First-principles data

tetragonal Au3P2 in P-4m2, no. 115 was studied in BEEF-vdW, where its DOS near EF (about ±0.2 eV) equals 0.458 states/eV per atom. Within HSE, orthorhombic Pd3Cu3V2 in C222, no. 21 (remark: not the ground state; doubtful) is found to have a mean atomic volume of 14.1 A^3/atom. Within HSE, tetragonal CdMgSi2Sb4 in I-4, no. 82 is found to have a density of 4.682 g/cm3, a mean nearest-neighbour distance of 2.644 Å, a lattice parameter a of 6.356 Å, a c-axis length of 11.94 Å and a mean Sb–neighbor distance (4 nearest neighbors) of 2.702 Å. Within r²SCAN, MgSn2Se3 in P-3m1 is found to have a density of 5.466 g/cm3, a mean nearest-neighbour distance of 2.894 Å, a lattice parameter a of 4.135 Å, a c-axis length of 10.23 Å and an average Mg-site bond length (6 nearest neighbors) of 2.804 Å. tetragonal Zn4PdIr2 in I4/mmm, no. 139 was studied in PET-OMAD-S (machine-learned potential), where its arithmetic mean of the Voigt and Reuss shear moduli equals 73.42 GPa, its VRH-averaged elastic modulus E equals 191.6 GPa, its elastic stiffness c11 equals 209.5 GPa, its elastic stiffness c12 equals 134.9 GPa, its elastic stiffness c13 equals 136.3 GPa and its elastic stiffness c33 equals 242.1 GPa. tetragonal Hf2Ge in I4/mcm, no. 140 was studied in r²SCAN+rVV10, where its mean atomic volume equals 19.0 A^3/atom. Within GGA-PBEsol, rhombohedral CoCu3 in R-3m, no. 166 is found to have an elastic stiffness c33 of 384.4 GPa, an elastic stiffness c44 of 37.65 GPa and a max. atomic spin moment ms of 1.425 Bohr magnetons. Within GGA-PBEsol, Ta6GaSi in Pm-3 is found to have an E_f of -0.20 eV per atom. tetragonal ZnSrO2 in P4/mmm, no. 123 was studied in GGA-PBEsol, where its DOS near EF (about ±0.2 eV) equals 0.089 states/eV per atom, its arithmetic mean of the Voigt and Reuss shear moduli equals 58.43 GPa, its VRH-averaged elastic modulus E equals 148.8 GPa, its elastic stiffness c11 equals 220.9 GPa, its elastic stiffness c12 equals 145.3 GPa and its elastic stiffness c13 equals 35.48 GPa. trigonal SnB2O3F2 in P31m, no. 157 was studied in SevenNet-l3i5 (machine-learned potential) (remark: doubtful: it includes the strain energy of another functional's geometry), where its E_f equals -2.38 eV per atom. cubic Ti3Sb in Pm-3m, no. 221 was studied in rev-vdW-DF2, where its DOS near EF (about ±0.2 eV) equals 1.511 states/eV per atom and its average electron speed at the Fermi level equals 2.165 10⁵ m/s. Within PET-OMat-S (machine-learned potential), monoclinic Sn3AlC3N in Pm, no. 6 is found to have an E_f of 0.36 eV per atom. Within PET-OMat-S (machine-learned potential), cubic CdRh in P213, no. 198 is found to have an E_f of 0.11 eV per atom. CaIrRh in Imma was studied in GGA-PBEsol, where its DOS near EF (about ±0.2 eV) equals 0.950 states/eV per atom, its arithmetic mean of the Voigt and Reuss shear moduli equals 65.60 GPa, its VRH-averaged elastic modulus E equals 173.5 GPa, its directionally averaged bare plasma frequency equals 4.066 eV, its ρ0λ averaged over transport directions equals 12.56 10⁻¹⁶ Ω m² and its ν_VRH equals 0.323. triclinic SbAsN2O2 in P1, no. 1 was studied in r²SCAN+D4, where its average high-frequency dielectric constant equals 3.859 and its n∞ (orientational average) equals 1.964. AgIn in Pmma was studied in GGA-PBEsol, where its mean atomic volume equals 19.7 A^3/atom. Within HISS, 3R-InCuO2 (-1.5% uniaxial strain along [11-20]) is found to have a theoretical electronic band gap of 2.68 eV. Within BEEF-vdW, orthorhombic NiPdCaP2 in F222, no. 22 is found to have a DOS near EF (about ±0.4 eV) of 0.489 states/eV per atom. tetragonal Mo4W5 in I4/mmm, no. 139 was studied in r²SCAN (remark: without LO-TO splitting), where its highest-frequency Γ mode without LO–TO splitting equals 257 1/cm. Within MN15-L, orthorhombic Pb3Ge5 in Amm2, no. 38 (+2.25% biaxial strain in the (010) plane) is found to have a DOS near EF (about ±0.2 eV) of 0.231 states/eV per atom. Within r²SCAN, tetragonal NiPt2Ta in I-4m2, no. 119 is found to have a 300 K lattice-scattering resistivity in the basal plane of 12.49 μΩ-cm, a phonon contribution to the c-axis resistivity at 300 K of 10.46 μΩ-cm, a λep of 0.192 and an electronic mean free path at T = 300 K of 14.01 nm. Within HSE, triclinic In2YCsBrCl5 in P1, no. 1 is found to have a K0 of 7 GPa. Within r²SCAN, orthorhombic CsIO3 in Pmn21, no. 31 is found to have a softest optical mode frequency at q = 0 (negative if unstable) of 46.41 1/cm. Within r²SCAN, CsRbCdMg2O4 in Cm is found to have an E_f of -1.91 eV per atom.